Calculated properties

With r2SCAN meta-GGA, we obtain for FePd5 (Cmmm) an average second-order on-site IFC of Fe atoms of 83 N/m and an average second-order on-site IFC of Pd atoms of 148 N/m.